First-principles data

We ran r2SCAN+rVV10 on an F atom (bonded to F; one of 2 alike) of gaseous fluorine (F2) (isolated molecule) and found that its r(F-F) is 1.40 Å.